DFT results

Calculations on Cu2SiSeTe2 (Cmc21) with PET-OMAD-S (machine-learned potential) yield a bulk modulus B0 of 63 GPa.